r2SCAN gives rubidium uranyl trinitrate (space group R-3c) an elastic modulus c<sub>11</sub> of 15.2 GPa, an elastic modulus c<sub>12</sub> of 12.6 GPa, an elastic modulus c<sub>13</sub> of 8.1 GPa, an elastic modulus c<sub>33</sub> of 32.2 GPa, an elastic modulus c<sub>44</sub> of 4.6 GPa and an elastic modulus c<sub>14</sub> of -1.0 GPa. r2SCAN gives La2Au4InGe3 (space group P-4m2) an elastic modulus c<sub>11</sub> of 137 GPa, an elastic modulus c<sub>12</sub> of 55.0 GPa, an elastic modulus c<sub>13</sub> of 86.5 GPa, an elastic modulus c<sub>33</sub> of 135 GPa, an elastic modulus c<sub>44</sub> of 38.7 GPa and an elastic modulus c<sub>66</sub> of 34.9 GPa.